{"formula": "Sc-site Mg at the Σ11 (113) symmetric grain boundary ([11̄0] tilt axis) of L12-type Al₃Sc", "case": "replacing Sc at the most compressed boundary site, coverage of one solute atom per 1.11 nm²", "xc": "r²SCAN", "remark": "not checked against measurements", "solute segregation energy, referenced to a substitutional site in bulk Al₃Sc (negative values favour segregation) [eV]": 0.05}